Calculated properties

At the PBEsol on rescaled r²SCAN geometries level, the N–vacancy complex in ruthenium (Ru) (space group #194) (remark: not checked against measurements) shows a log10 of the vacancies per host atom needed to trap half of the N (100 °C) of -17.6, a log10 of the vacancies per host atom needed to trap half of the N (400 °C) of -9.9 and a log10 of the vacancies per host atom needed to trap half of the N (800 °C) of -6.4.